Computed values

ScNi4Si [Cmmm] by DFT-r2SCAN → magnetization M 0.0 μ_B/atom
rhombohedral SnAs2S6 [R3] by r2SCAN+rVV10 → magnetization M 0.0 μ_B/atom
FeB-type manganese monoboride by DFT-r2SCAN → magnetization M 1.0 μ_B/atom [lab value: saturation moment per atom 0.96 μB (0 K)]
orthorhombic LaFeC2 [Amm2] by DFT-r2SCAN → magnetization M 0.0 μ_B/atom
monoclinic CaVSiO5 [C2/c] by r2SCAN+U (remark: the magnetic order is undecided) → magnetization M 0.0 μ_B/atom
cubic Mn6Ni16P7 [Fm-3m] by DFT-r2SCAN → magnetization M 0.0 μ_B/atom
triclinic PbCuAsO4 [P-1] by r2SCAN+U → magnetization M 0.0 μ_B/atom
tetragonal Hf4MoC4 [I4/m] by DFT-r2SCAN → magnetization M 0.0 μ_B/atom
cubic Zr6Os7Ga16 [Fm-3m] by DFT-r2SCAN → magnetization M 0.0 μ_B/atom
orthorhombic ZrNiSi2 [Cmcm] by DFT-r2SCAN → magnetization M 0.0 μ_B/atom
orthorhombic Ca3Ni2Ge3 [Cmcm] by DFT-r2SCAN → magnetization M 0.0 μ_B/atom
arsenopyrite-type FeSbS by DFT-r2SCAN → magnetization M 0.0 μ_B/atom
half-Heusler lithium zinc antimonide by DFT-r2SCAN → magnetization M 0.0 μ_B/atom
orthorhombic VCr2C2 [Cmc2_1] by DFT-r2SCAN → magnetization M 0.0 μ_B/atom
rhombohedral NaSbTe2 [R-3m] by DFT-r2SCAN → magnetization M 0.0 μ_B/atom
CoPSe [Pbca] by DFT-r2SCAN → magnetization M 0.0 μ_B/atom